SmAg7Mn7ScF48 [P1] | r2SCAN | density 4.43 g/cm³ | energy above competing phases 28 meV/atom
ZnBeSc(PO₄)F₄ [I4̄m2, tetragonal] | r2SCAN | shear modulus 53 GPa | Young's modulus 142 GPa